Simulation summary

SiC (space group P63mc), interstitial H at the C core of the basal 90° Shockley partial, 4H polytype, Burgers vector 1/3⟨1-100⟩, line along ⟨11-20⟩, glide plane (0001), core structure: glide set, with the single-period reconstruction, one defect per 12.3 Å of line
functional: HSE06 on r2SCAN geometries
remark: the same calculation in r2SCAN missed its lab check in Si; the clean core has a lower form, which was corrected for
binding energy to the dislocation (positive = attractive) at a Fermi level 0.51 eV above the VBM: 0.86 eV
binding energy to the dislocation (positive = attractive) at a Fermi level 2.61 eV above the VBM: 1.87 eV

molybdenum (space group Im3̄m, #229), Mo-site Hf impurity at the edge dislocation (b = 1/2⟨111⟩), Burgers vector 1/2⟨111⟩, line along ⟨112⟩, glide plane (110), one defect per 7.7 Å of line
functional: PBEsol
remark: the same calculation in r2SCAN missed its lab check in other metals
defect–dislocation binding energy, positive for attraction: 0.78 eV

GaAs (space group F-43m), Cu on Ga's site at the Ga core of the 90° Shockley partial, Burgers vector 1/6⟨112⟩, line along ⟨110⟩, glide plane (111), core structure: glide set, with the double-period reconstruction, one defect per 16.0 Å of line
functional: r2SCAN
remark: this method missed its lab check in Si
binding energy to the dislocation (positive = attractive) at a Fermi level 0.21 eV above the VBM: 1.29 eV
binding energy to the dislocation (positive = attractive) at a Fermi level 0.82 eV above the VBM: 0.02 eV

Si (space group Fd-3m), C on Si's site at the 90° Shockley partial, Burgers vector 1/6⟨112⟩, line along ⟨110⟩, glide plane (111), core structure: glide set, with the double-period reconstruction, one defect per 15.4 Å of line
functional: dielectric-dependent r2SCAN hybrid on r2SCAN geometries
remark: the same calculation in r2SCAN missed its lab check
binding energy to the dislocation in charge state 0 (positive = attractive): 0.92 eV